DFT results

crystal  case  functional  remark  result
amorphous InGaZnO4  O atom (bonded to 1 In, 2 Ga and 1 Zn; to 2 Ga and 1 Zn without the defect; 3.25 Å from the defect) at an O vacancy (charge +2; the missing O was bonded to 1 In, 2 Ga and 1 Zn; nearest metals In at 2.3 Å, Zn at 2.3 Å, Ga at 2.4 Å, Ga at 2.7 Å and Ga at 2.9 Å)  LAK on r2SCAN geometries  such values missed their lab check; a learned potential made the glass; includes a lasting rearrangement of the glass  nuclear quadrupole coupling constant C_Q of ¹⁷O 2.42 MHz
loss of one Cl atom from adsorbed AlH(CH₃)Cl to the surface, forming AlH(CH₃)* and Cl*, on Al-terminated CuAl₂(001) (θ phase)  -  RPBE//rev-vdW-DF2  this method puts whole depositions too far uphill  surface reaction energy ΔE, each adsorbate in its own cell 0.02 eV
4H-SiC(000-1) with bilayer-height steps and H termination away from the reaction site  reaction CH3* + H* → CH2* + H2(g) (elimination from an adsorbed fragment; the group's H leaves with the other site's H, and its C atom bonds to that site) at an atom of a step's edge and the lower terrace's nearest (Si-CH3 and C-H), 2.62 nm² surface cell  transition-state theory on HSE06-D3(BJ)//r2SCAN+rVV10  not checked against measurements  base-10 logarithm of the barrier-crossing rate constant in s⁻¹ at 1100 °C -1.3; base-10 logarithm of the barrier-crossing rate constant in s⁻¹ at 1350 °C 1.3; base-10 logarithm of the barrier-crossing rate constant in s⁻¹ at 1600 °C 3.1
Br-covered Cu(111) at a coverage of 9.1 Br atoms/nm², starting from the clean surface  reaction HBr(g) → Br(surface) + 1/2 H2(g), 0.66 nm² surface cell  r2SCAN+rVV10  this method missed its lab check; a rebuilt layer, which a real surface needn't reach  avg. reaction energy, zero to current coverage -1.07 eV
bare RuAl(110) surface  surface Ru atom (bonded to 6 Al and 4 Ru, and to W and Cl of the adsorbate; 0.2 Å above the adsorbate-free surface's top heavy atom; one of 2 alike) beside reacted WCl5 (split into Cl3W (on Al and Ru) and 2 × Cl (on Al and Ru)), θ = 1.00 nm⁻²  PBEsol ΔSCF on r2SCAN+rVV10 geometries  its lab check passed, but had no case like this; other products may be lower  Ru 3d5/2 core-level shift with respect to the substrate line 0.76 eV
Cl-terminated Si(100)-(2×1), one Cl per dimer atom  etch step (*Si)GeCl3 + *Si-Cl → *Si-*Si + GeCl4(g), where the two that stay were already bonded before the step (GeCl4 leaving, with a neighbour's Cl; once the site has reacted with 2 Cl2; Ge in place of the reacting Si atom), 1.18 nm² surface cell  transition-state theory on HSE06-D3(BJ)//r2SCAN+rVV10  r2SCAN+rVV10 missed its lab check on barriers; includes the strain of a crowded layer  common logarithm of the elementary-step rate constant in s⁻¹ at 25 °C, referenced to an intermediate 4.8; common logarithm of the elementary-step rate constant in s⁻¹ at 250 °C, referenced to an intermediate 8.2; common logarithm of the elementary-step rate constant in s⁻¹ at 600 °C, referenced to an intermediate 10.0
aqueous conversion of [VO2(C2H4NO2)(H2O)] (distorted trigonal bipyramidal, singlet, ligand bound by 1 amine N and 1 carboxyl O) to [VO2(C2H5NO2)(OH)] (tetrahedral, singlet, ligand bound by 1 carboxyl O, protonated at amine N)  balanced by liquid water; ligand, in any protonation state: glycinate  PBE0-D3(BJ)/SMD//B3LYP-D4 with no outer waters  not checked against measurements  change in standard Gibbs free energy at 25 °C -5.9 kJ/mol
monoclinic (P21/c) Hf0.5Zr0.5O2 with La on 12.5% of the cation sites and Ta on 12.5% of the cation sites  stress-free, one quasi-random Hf12Zr12La4Ta4O64 cell  r2SCAN+rVV10  not checked against measurements; the polar phase is strongly distorted  relative energy (polar Pca2_1 phase = 0) 5.4 meV per formula unit